Simulation summary

According to HSE12s, the (100) facet of TaW₄Mo₄ (space group I4/mmm) (film thickness 9.5 Å) (remark: doubtful) has a N(E) within ~0.2 eV of EF of 0.598 states/eV per atom.

At the PBEsol level, the (10-10) facet of ZrRuAl (space group P-62m) (film thickness 14.7 Å) shows a N(E) within ~0.2 eV of EF of 0.682 states/eV per atom.

At the LDA level, Au3Ag4 (space group Immm) shows a N(E) within ~0.2 eV of EF of 0.259 states/eV per atom.

According to r²SCAN+SOC, the (11-20) facet of CuTiGe (space group P6₃mc) (film thickness 4.1 Å) has a N(E) within ~0.2 eV of EF of 0.883 states/eV per atom.

At the PBEsol level, the (100) facet of CdSnZn₂Te₄ (space group C2/m) (film thickness 20.5 Å) shows a N(E) within ~0.2 eV of EF of 0.148 states/eV per atom.

According to PBEsol, HfV2B6 (space group P6/mmm) has a N(E) within ~0.2 eV of EF of 0.378 states/eV per atom.

At the HSE06 level, the (100) facet of LaYBC₂ (space group I4mm) (film thickness 11.2 Å) shows a N(E) within ~0.2 eV of EF of 0.337 states/eV per atom.

At the HSE06 level, the (10-10) surface of Mg2PdGa3 (space group P63/mmc) (4.5 Å film) (remark: doubtful) shows a N(E) within ~0.2 eV of EF of 0.395 states/eV per atom.

At the HSE06 level, the (001) facet of Rh₂In₅ (space group C2/m) (film thickness 14.3 Å) shows a N(E) within ~0.2 eV of EF of 0.371 states/eV per atom.

According to optB88-vdW, the (110) facet of MgRuNiAl (space group F-43m) (film thickness 12.6 Å) (remark: doubtful) has a N(E) within ~0.2 eV of EF of 0.644 states/eV per atom.

According to r2SCAN, the (11-20) facet of RuRh₂Co (space group R-3m) (film thickness 4.0 Å) (remark: doubtful) has a N(E) within ~0.2 eV of EF of 1.135 states/eV per atom, a spin polarization ratio near the Fermi energy of -18.10 % and a largest on-site spin moment of 2.231 Bohr magnetons.

At the HSE12s level, the (10-10) facet of SrZn₂ (space group P6₃/mmc) (film thickness 15.0 Å) shows a N(E) within ~0.2 eV of EF of 0.472 states/eV per atom.

At the r2SCAN level, the (111) surface of Sc2Ir6B (space group Fm-3m) (13.8 Å film) shows a N(E) within ~0.2 eV of EF of 0.659 states/eV per atom.

At the vdW-DF3-opt1 level, Mo₂Ru₃Ni (space group P3m1) shows a N(E) within ~0.2 eV of EF of 1.066 states/eV per atom.

According to N12, the (11-20) facet of Mg₂CoSn (space group P6₃/mmc) (film thickness 8.8 Å) has a N(E) within ~0.2 eV of EF of 0.803 states/eV per atom.

According to r2SCAN, the (100) facet of W₄Mo (space group I4/m) (film thickness 3.5 Å) has a N(E) within ~0.2 eV of EF of 0.798 states/eV per atom.

According to WC, CaRu₂As₂ (space group I4/mmm) has a N(E) within ~0.2 eV of EF of 0.304 states/eV per atom.

According to v2-sregTM, the (0001) facet of RhNi₃ (space group P6₃/mmc) (film thickness 6.1 Å) has a N(E) within ~0.2 eV of EF of 1.336 states/eV per atom, a spin polarization ratio near the Fermi energy of -64.76 % and a largest on-site spin moment of 0.909 Bohr magnetons.

At the PBEsol level, the (010) facet of Ti₂Te₃ (space group C2/m) (film thickness 5.6 Å) shows a N(E) within ~0.2 eV of EF of 0.767 states/eV per atom.

According to MS-PBEl, the (010) facet of PtSn₂ (space group P2₁/c) (film thickness 13.1 Å) has a N(E) within ~0.2 eV of EF of 0.416 states/eV per atom.

According to PBEsol, GdPtSi (space group I4₁md) has a N(E) within ~0.2 eV of EF of 0.644 states/eV per atom, a spin polarization ratio near the Fermi energy of -0.51 % and a largest on-site spin moment of 7.011 Bohr magnetons.

According to optB88-vdW, Ge₃SiC (space group Cm) has a N(E) within ~0.2 eV of EF of 0.032 states/eV per atom.

According to HISS+SOC, a thin (001)-oriented layer of Au₃Cu₂ (approximately 13 Å in thickness, {111}-oriented with respect to the parent tetragonal axes) (remark: doubtful) has a N(E) within ~0.2 eV of EF of 0.241 states/eV per atom.

According to PBEsol, the (100) facet of NbW₂Mo₄ (space group I4mm) (film thickness 4.7 Å) has a N(E) within ~0.2 eV of EF of 1.432 states/eV per atom.

According to LDA, Co₂TlSe₂ (space group I4/mmm) has a N(E) within ~0.2 eV of EF of 0.887 states/eV per atom, a spin polarization ratio near the Fermi energy of 8.72 % and a largest on-site spin moment of 0.628 Bohr magnetons. In the lab, it shows an ordered moment of 0.46 μB (for Co, incommensurate helical structure, moments in ab-plane, neutron diffraction).

According to PBEsol, the (101) surface of CoGe2 (space group I4/mcm) (3.8 Å film) has a N(E) within ~0.2 eV of EF of 0.841 states/eV per atom.

At the r2SCAN level, the (010) surface of Pd5Au (space group C2/m) (8.3 Å film) (remark: doubtful) shows a N(E) within ~0.2 eV of EF of 1.790 states/eV per atom.

At the HISS level, SrCa₂Au₃ (space group P4/mmm) shows a N(E) within ~0.2 eV of EF of 0.599 states/eV per atom.

At the r2SCAN level, the (001) surface of Ni8InSn2 (space group Immm) (10.9 Å film) shows a N(E) within ~0.2 eV of EF of 0.941 states/eV per atom.

At the r²SCAN+SOC level, the (10-10) facet of Ca₂Ag (space group P-62m) (film thickness 14.1 Å) (remark: doubtful) shows a N(E) within ~0.2 eV of EF of 0.777 states/eV per atom.

At the HSE03 level, a thin (110)-oriented layer of AgCu₃ (around 8 Å thick, {100} surface in the parent cubic setting, substitutional Rh on the outermost Ag sites) shows a N(E) within ~0.2 eV of EF of 0.303 states/eV per atom.

At the HSE06 level, the (10-11) facet of Ag₂Cu₂In (space group R-3m) (film thickness 10.0 Å) shows a N(E) within ~0.2 eV of EF of 0.242 states/eV per atom.